Calculated properties

With PBEsol ΔSCF on r2SCAN+rVV10 geometries, we obtain for a surface Al atom (bonded to 3 N, and to C of the adsorbate; 1.7 Å below the adsorbate-free surface's top heavy atom; Al-N 1.90 to 1.91 Å, Al-adsorbate C 2.08 Å) beside intact adsorbed GaMe3 on AlN (0001) face with adsorbed fluorine (F/top-layer Al atomic ratio = 0.75) (coverage 1.00 per nm²) (remark: its lab check passed, but had no case like this; the slab has an unscreened polarization field; the slab's own field lowers the top's lines by roughly 0.55 eV against the substrate's; its calibration, in a metal, may not carry over; at best metastable, as a reacted form is lower; a bond of the surface opens) a BE(Al 2p3/2) relative to E_vac of the surface prior to adsorption (single-line experimental calibration) of 79.74 eV.
Calculations on a Ga atom (bonded to 4 O; to 5 O without the defect; 3.38 Å from the defect) at an O vacancy (charge +2; the missing O was bonded to 1 Ga and 2 Zn; nearest metals Zn at 2.3 Å, Zn at 2.4 Å, Zn at 2.9 Å, Ga at 3.0 Å and Ga at 3.1 Å) in non-crystalline In–Ga–Zn oxide with [In]:[Ga]:[Zn] = 1:3:6 with r²SCAN (remark: not checked against measurements; a learned potential made the glass; includes a lasting rearrangement of the glass; without the cell's charged background, about 0.2 eV higher per unit of positive charge; with the core hole its sign may differ) yield an initial-state ΔBE(Ga 1s) vs. the Ga mean in the defect-free film of 0.38 eV and an initial-state Ga 1s core-level shift (CLS) from the same atom's binding energy in the pristine structure of 0.31 eV.
With PBEsol on r2SCAN geometries, we obtain for Ca_i in amorphous Si2N2O (Fermi level at mid-gap) (remark: not checked against measurements; a learned potential made the glass; no lower charge was tried; the guest binds to a flaw of the glass in some cells) a charge state with the lowest formation energy of 0.00 e.
With rev-vdW-DF2, we obtain for the conversion of adsorbed TiCl4 and adsorbed SiCl3 into adsorbed TiCl3 and adsorbed SiCl4 on Si/Ti-terminated Ti5Si3(0001) (remark: this method missed its lab check; the program warned about an electronic state; a much lower path may exist; only an estimate, as no saddle converged; further bonds break past the saddle) a reaction barrier referenced to the separately adsorbed reactants of 1.80 eV.
Calculations on perovskite-phase SrZrO3 with 2 yttrium substituted for zirconium and 1 oxygen vacancy for every 8 formula units (lowest arrangement found, stress-free, space group Pm, pseudocubic axes a ≤ b ≤ c, single domain at 0 K and fixed strain) with LDA (remark: not checked against measurements; the cell is polar, so this may be a frozen ferroelectric's response) yield a relative permittivity εr in the a direction from the D–E chord between ±1 MV/cm of 38.4, a dielectric polarisation induced along a by a 1 MV cm⁻¹ field of 3.31 μC cm⁻² and an energy storage density at 1 MV/cm along the a axis of 1.66 J/cm³.
With r2SCAN+rVV10, we obtain for the reaction W-O + NH3 → W-NH2 + H-O of one molecule with one W-O bond in glassy WO3 (at one 1.83 Å bond picked for a low product, with the attacked W bonded to 6 O, and the leaving O to 2 W at an angle of 112° to the bond) (remark: not checked against measurements; a learned potential made the glass; other bonds change too; its cells are open ones, with large voids; the search is unsure in glasses with a metal) a relative energy ΔE of the reactant complex (free gas + empty glass = 0) of -1.57 eV.
With rev-vdW-DF2, we obtain for the reaction Al(CH3CH(CH2)CH3)Cl* → AlCl* + CH3CH(CH2)CH3* on Al-terminated D023-ZrAl3(110) an Al–C distance in the transition state, breaking bond of 2.13 Å, an imaginary frequency of the transition state (magnitude, rigid slab) of 42 cm^-1, a q_Bader(ads) at the TS of -0.64 e and a ZPE difference between transition state and initial state of -0.01 eV.
Calculations on the aqueous cleavage of the Si-Si bond of SiH(OH)-SiH2 in the ring SiH(OH)(SiH2)5 (a cluster model of amorphous silicon) by HF (3 further explicit waters, etchant at 1 mol/L, associative path) with LC-ωPBE-D3(BJ)/SMD//B3LYP-D4 (remark: this method missed its lab check; the change with temperature is unreliable) yield a log10 of the reaction rate per bond in 1/s from the Eyring equation at 80 °C with 1 M etchant of -3.2.
Calculations on the In_Ga–V_N complex in wurtzite GaN (in its lowest form at each charge) with DD-r2SCAN (remark: not checked against measurements) yield a minimum principal component of the elastic dipole tensor for q = 0 (positive = expansive) of 1.3 eV, an intermediate eigenvalue of the elastic dipole tensor in charge state 0 (positive for lattice expansion) of 1.6 eV and a P1 in the 0 charge state (elastic dipole principal values ordered P1 ≥ P2 ≥ P3, positive for dilatation of the crystal) of 13.5 eV.
Calculations on an O atom (of a hydroxyl; neighbours In at 2.18 Å (which has 5 O), In at 2.18 Å (6 O); H at 0.968 Å; 0.97 Å from the defect) at interstitial H (charge -1; as a hydroxyl; nearest metals In at 2.5 Å, In at 2.6 Å, In at 2.7 Å, Ga at 2.8 Å and Ga at 3.1 Å) in amorphous InGaO_x (In/Ga = 2/1) with r²SCAN (remark: not checked against measurements; a learned potential made the glass; metals trap two of the electrons, and in HSE06 such forms are almost never as stable as charge +1; includes a lasting rearrangement of the glass; without the cell's charged background, about 0.2 eV higher per unit of positive charge; with the core hole its sign may differ) yield an initial-state ΔBE(O 1s) vs. the O mean in the defect-free film of 0.67 eV and an initial-state O 1s core-level shift (CLS) from the same atom's binding energy in the pristine structure of 1.41 eV.
Calculations on substitutional Pb on the Si site at the 90° Shockley partial dislocation in Si in Fd-3m, No. 227 (Burgers vector 1/6⟨112⟩, line along ⟨110⟩, glide plane (111), core structure: glide set, with the single-period reconstruction, one defect per 15.4 Å of line) with r²SCAN yield a nearest-neighbor distance of Pb at the dislocation core, charge state 0 of 2.60 Å, a Löwdin charge on Pb at the dislocation core in charge state 0 of 0.08 e, a distance r from the core center, most stable site, charge state 0 of 3.5 Å and a Voronoi excess volume, before segregation, of its most favourable core site at charge 0 of 6.3 %.
Calculations on a Si dangling bond (backed by two Si and one O) near the interface of SiO2 on Si(001) (model 3) (0.7 Å into the Si from interface 2, total charge 0, reaction: Si-H + H′2 → Si-H′ + HH′) with RPBE (remark: one path at one site in one model; the products have a lower arrangement; the same calculation in HSE06 missed its lab check) yield an EFS relative to isolated neutral passivated site + H2(g) of 1.10 eV.
With r2SCAN+rVV10, we obtain for unsupported single-layer h-BN containing one N monovacancy (V_N) with a single F atom on it (the relaxed defect's two sides differ, and one is called the upper) (remark: r2SCAN+rVV10 missed the one such barrier measured) a TS energy for crossing the sheet (free-atom reference) of -3.23 eV, a relative energy at the transition state for passing through the sheet (reference ½ F2) of -2.39 eV and an energy at the transition state for passing through, with respect to adsorption on the pristine sheet of -1.61 eV.
Calculations on a C atom (in C12H29N3Ta; bonded to 3 H and C; one of 7 alike) of the adsorbed product of the step O-H* + Ta(NtBu)(NEt2)3 → O-Ta(NtBu)(NEt2)2* + HNEt2 on amorphous Ta2O5 with 4.7 OH per nm² (coverage 0.79 per nm²) with HSE06 ΔSCF on r2SCAN+rVV10 geometries (remark: not checked against measurements; one small patch, and a learned potential made the glass; the surface is metastable, as it has a lower form; the product may have lower forms) yield a core-level C 1s binding-energy shift (relative to C bonded to 3 H and C in gaseous Ta(NtBu)(NEt2)3, C-C 1.53 Å) of -0.91 eV.
Calculations on the Te_As–V_Ga complex in cubic GaAs (charge -1, spin 1/2, about Cs symmetry, nucleus: Ga with 4 As at 2.45 to 2.47 Å, 2.45 Å from the atom with the most spin) with PBEsol on HSE06 geometries (remark: sensitive to the k-mesh) yield a net unpaired spin inside the atomic Voronoi polyhedron of 0.011 electrons.
Calculations on an ordered monolayer of the thiol C12H26S (R-SH → RS* + ½ H2, R = dodecyl) on clean Cu(110) (4.46 molecules per nm², 2 per cell) with optB88-vdW on rev-vdW-DF2 geometries (remark: this kind of calculation missed its lab check; without the metal adatoms that real thiolates bind; such changes were mostly too negative; noisy by about 0.05 eV; a thicker slab binds a little more weakly) yield an overlayer-induced change in work function ΔW of -0.72 eV.
With r²SCAN, we obtain for an O atom (bonded to 1 In, 1 Ga and 1 Zn; 3.53 Å from the defect) at an O vacancy (charge +2; the missing O was bonded to 3 In and 1 Zn; nearest metals In at 2.1 Å, In at 2.4 Å, In at 2.7 Å, Zn at 2.8 Å and Zn at 3.4 Å) in amorphous In-Ga-Zn oxide (In:Ga:Zn = 2:1:3) (remark: not checked against measurements; a learned potential made the glass; includes a lasting rearrangement of the glass; without the cell's charged background, about 0.2 eV higher per unit of positive charge; with the core hole its sign may differ) an initial-state ΔBE(O 1s) vs. the O mean in the defect-free film of -0.19 eV and an initial-state O 1s core-level shift (CLS) from the same atom's binding energy in the pristine structure of -0.06 eV.
Calculations on the aqueous equilibrium [Zn(C3H4N2)2(H2O)4]²⁺ ⇌ [Zn(C3H4N2)2(OH)(H2O)2]⁺ + H2O + H⁺ (ligand, in any protonation state: pyrazole) with r2SCAN-D4/SMD//B3LYP-D4 with 12 explicit outer waters (remark: the same calculation in ωB97M-V/SMD missed its lab check; the method's mean absolute error on like measurements is 2.6 log units) yield a −log₁₀ Ka (T = 25 °C) of 4.4.
With RPBE on r2SCAN geometries, we obtain for Au migration by the vacancy mechanism in HfC in Fm-3m (on C's site, paired with a vacancy of C) (remark: not checked against measurements) a binding energy of the solute–vacancy pair (positive values mean binding) of 0.16 eV.
With DD-r2SCAN, we obtain for the Ga_Si–Sn_Si complex in quartz (SiO2) in P3221, No. 154 (in its lowest form at each charge) (remark: the supercell may bias an open shell's anisotropy; not checked against measurements) a minimum principal component of the elastic dipole tensor for q = 0 (positive = expansive) of 1.5 eV, an intermediate eigenvalue of the elastic dipole tensor in charge state 0 (positive for lattice expansion) of 2.0 eV and a P1 in the 0 charge state (elastic dipole principal values ordered P1 ≥ P2 ≥ P3, positive for dilatation of the crystal) of 9.8 eV.
With r2SCAN+rVV10//rev-vdW-DF2, we obtain for the reaction Ru(cymene)(tmm)* + O* → Ru(cyclo[C(CH(CH3)2)CHCHC(CH2)CHCH])(tmm)* + OH* on Ru(0001) precovered with 7.5 O per nm² (1.59 nm² cell, cymene: p-cymene, tmm: trimethylenemethane) (remark: the same calculation in rev-vdW-DF2 missed its lab check on clean surfaces' barriers) a reaction barrier referenced to the separately adsorbed reactants of 1.47 eV.
Calculations on an O atom (in CH3O; bonded to C, and to Hf of the surface) of reacted MeOH (split into CH3O (on Hf) and H (on O)) on clean a-HfO2 slab (coverage 0.84 per nm²) with r2SCAN+rVV10 (remark: one small patch, and a learned potential made the glass; other products may be lower) yield a d(O–C) of 1.40 Å, a r(O_ads–Hf_surf) of 1.93 Å and a height above the topmost non-hydrogen atom of the adsorbate-free surface of 0.0 Å.
Calculations on the decomposition of surface-bound N2O to surface-bound NO and N on Rh(111) with 3.0 coadsorbed PF3 per nm² (1.01 nm² cell) with RPBE//rev-vdW-DF2 (remark: the saddle is mainly another motion than the bond's breaking) yield an intrinsic activation energy of the surface step, from the adsorbed reactant of 0.44 eV, a reverse barrier height, Eb,rev, from products at infinite separation on the surface of 1.76 eV, an apparent activation barrier, referenced to the gas-phase reactant of 0.42 eV and a transition-state energy relative to that on the clean surface, both referenced to the gas phase of -0.17 eV.
With r²SCAN, we obtain for an O vacancy near the Al2O3/In-terminated InAs(001) interface (0.4 Å into the amorphous Al2O3 from interface 1, the upper cation-terminated (001) face of InAs against Al2O3, total charge +1, reaction: H in the O vacancy → the vacancy + H on a nearby anion) (remark: one path at one site in one model; an end point may not be fully relaxed; may include a change elsewhere in the stack; not checked against measurements) a forward reaction barrier of 1.70 eV, an activation energy of the reverse reaction of 1.00 eV and an energy of reaction (final minus initial state) of 0.70 eV.
Calculations on acetic-acid cleavage of the Si–N bond in Si(NHSiH3)2(OH)–NHSiH3 (Si3N4 cluster model) in aqueous solution (3 further explicit waters, etchant at 1 mol/L, an alternative to the lowest path found, associative path) with PBE0-D3(BJ)/SMD//B3LYP-D4 (remark: this method missed its lab check; ωB97M-V's Si-N barriers are far below those from measured etch rates) yield an overall free-energy barrier ΔG‡ (25 °C, largest climb from the reactants or any earlier minimum) of 61.3 kJ mol⁻¹.
Calculations on a single Cl adatom on 1L-MoSe2 with r2SCAN+rVV10 yield a nearest Se neighbor distance at the minimum-energy binding site of 2.52 Å, a height h at the preferred adsorption site, above the top atom of the clean surface of 2.40 Å, a Bader charge q in the most favorable site of -0.39 e and a magnitude of the Hirshfeld atomic spin population N↑ − N↓ of the adatom at the minimum-energy site of 0.44 μB.
Calculations on an O atom (bonded to 4 Zn; 2.80 Å from the defect) at an O vacancy (charge 0; the missing O was bonded to 1 Ga and 3 Zn; nearest metals Zn at 1.4 Å, Zn at 1.8 Å, Zn at 1.8 Å, Ga at 3.2 Å and Zn at 3.2 Å) in amorphous GaZnO_x (Ga/Zn = 1/2) with HSE06 on r2SCAN geometries (remark: such values missed their lab check; a learned potential made the glass; includes a lasting rearrangement of the glass) yield a ¹⁷O NMR quadrupolar coupling parameter C_Q of 1.72 MHz.
Calculations on the Bi_Se defect in ZnMgSe2 in P-4m2, No. 115 (an ordered alloy) with HSE06 (remark: not checked against measurements) yield a PL band width W(300 K) for hole capture by the -1 state of 0.39 eV.
With r²SCAN, we obtain for a normal Al–O bond near the Al2O3/GaN interface on the (0001) face (1.1 Å into the amorphous Al2O3 from interface 2, the N face, (000-1), of GaN against Al2O3, total charge 0, reaction: Al-O + H2 → Al-H + H-O) (remark: one path at one site in one model; not checked against measurements) a forward reaction barrier of 1.75 eV, an activation energy of the reverse reaction of 0.32 eV and an energy of reaction (final minus initial state) of 1.43 eV.
With LAK with a full core hole on r2SCAN geometries, we obtain for a hydroxyl's O at interstitial H (charge +1) in non-crystalline In2O3 (remark: such values missed their lab check; a learned potential made the glass; some sites aren't minima in HSE06; some sites include a lasting rearrangement of the glass) an O K-edge onset (σ = 0.25 Mb, 1 eV broadening, calibrated to expt. ZnO peak, avg. of 29 sites) of 533.27 eV, an onset energy E_onset of the O K absorption edge at 0.25 Mb (smallest of 29 site values, 1 eV broadening, calibrated against the measured ZnO peak) of 532.63 eV, an upper end of the range of oxygen K-edge onsets across 29 sites (defined at 0.25 Mb, 1 eV spectral broadening, energy axis calibrated with the measured ZnO peak) of 533.98 eV, a 1σ scatter of the O K-edge XAS onset over 29 sites of 0.31 eV, a mean O K-edge absorption onset over the 6 sites bonded to 2 In (cross-section threshold 0.25 Mb, 1 eV broadening, calibrated to the measured ZnO peak) of 532.90 eV and a mean O K-edge absorption onset over the 22 sites bonded to 3 In (cross-section threshold 0.25 Mb, 1 eV broadening, calibrated to the measured ZnO peak) of 533.35 eV.
With r2SCAN+rVV10, we obtain for perovskite-phase CaTiO3 with Ba occupying 4 of the Ca sites and Zr occupying 4 of the Ti sites in 8 formula units (one quasi-random cell, stress-free, space group P1) (remark: not checked against measurements) a fraction of O character at the top of the valence band of 0.97, a relative contribution of Ti orbitals to the CB edge of 0.82, a relative contribution of Zr orbitals to the CB edge of 0.09 and a relative contribution of O orbitals to the CB edge of 0.06.
Calculations on an O atom (neighbours Ga at 1.85 Å (which has 4 O), Zn at 1.95 Å (5 O), Zn at 2.08 Å (5 O), Zn at 2.43 Å (4 O); 2.82 Å from the defect) at an O vacancy holding two H (charge 0; as two H on metals; the missing O was bonded to 2 In, 1 Ga and 1 Zn; nearest metals In at 2.0 Å, In at 2.2 Å, Ga at 2.3 Å, Zn at 2.8 Å and Ga at 3.3 Å) in amorphous In-Ga-Zn oxide (In:Ga:Zn = 3:1:2) with r²SCAN (remark: such values missed their lab check; a learned potential made the glass; includes a lasting rearrangement of the glass; the sign means little, as η is near 1) yield a ¹⁷O NMR quadrupolar coupling parameter C_Q of -3.36 MHz and a η (EFG) of 0.94.